DFT results

Mn2BiCl in P-6m2 / HSE (remark: doubtful: the gap is so narrow that the bands may be crossed or inverted) / calculated minimum vertical band gap 0.193 eV
PbTiO3 in R3m / GGA-PBE / electron band mass 1.37 m_e
BaSrF2Cl2 in Imma, +1% uniaxial strain along [010] / GGA-PBE / calculated electronic band gap 5.70 eV
Li2AgSn2 in I41/amd / GGA-PBEsol / average volume per atom 20.5 Å3/atom
HfSnSeS3, freestanding sheet, +0.8% uniaxial strain in its plane, at right angles to a shortest lattice vector / revPBE (remark: doubtful) / orientationally averaged effective hole mass (harmonic average) 0.383 m_e
CuAgIn5Sn in P4mm, at 1.5 GPa / r²SCAN / average volume per atom 22.1 Å3/atom
zinc-blende GaAs in F-43m / PBEsol0 / calculated electronic band gap 1.73 eV; vs measured: band gap 1.42 eV (300 K)
Mn3GaN in Pm-3m, spins ferromagnetic / GGA-PBEsol / net magnetic moment μ 0.57 μB per atom